Calculated properties

* Ca2PdAu in Fm-3m, #225, +1% biaxial strain in the (110) plane, other dimensions held: PET-OMat-S (machine-learned potential) softest optical mode frequency at q = 0 (negative if unstable) 42.09 cm^-1
* CH3Cl in Cmc21, #36, at 1.5 GPa: r2SCAN+D3(BJ) softest optical mode frequency at q = 0 (negative if unstable) 96.43 cm^-1